DFT results

* amorphous oxide with a metal composition of In:Ga:Zn = 1:1:4, Ga atom (bonded to 4 O; 3.14 Å from the defect) at an O vacancy holding one H (charge -1; as H on metal; the missing O was bonded to 2 Ga and 1 Zn; nearest metals Ga at 1.8 Å, Zn at 1.9 Å, Ga at 2.7 Å, Ga at 3.1 Å and Ga at 3.4 Å): r²SCAN (remark: not checked against measurements; a learned potential made the glass; it may ionize in a larger cell; metals trap two of the electrons, and in HSE06 such forms are almost never as stable as charge +1; without the cell's charged background, about 0.2 eV higher per unit of positive charge; with the core hole its sign may differ) Ga 1s XPS binding energy shift (initial-state approximation) referenced to the mean of all Ga sites in the defect-free film -0.12 eV, initial-state Ga 1s core-level binding energy shift relative to the same atom in the defect-free structure 0.07 eV
* In-Ga-O in the amorphous phase (In:Ga at. ratio 3:1), Ga atom (bonded to 4 O; 3.40 Å from the defect) at an O vacancy holding one H (charge -1; as H on metal; the missing O was bonded to 3 In and 1 Ga; nearest metals Ga at 1.6 Å, In at 2.3 Å, In at 2.6 Å, In at 3.0 Å and In at 3.6 Å): r²SCAN (remark: not checked against measurements; a learned potential made the glass; it may ionize in a larger cell; metals trap two of the electrons, and in HSE06 such forms are almost never as stable as charge +1; without the cell's charged background, about 0.2 eV higher per unit of positive charge; with the core hole its sign may differ) Ga 1s XPS binding energy shift (initial-state approximation) referenced to the mean of all Ga sites in the defect-free film -0.11 eV, initial-state Ga 1s core-level binding energy shift relative to the same atom in the defect-free structure 0.14 eV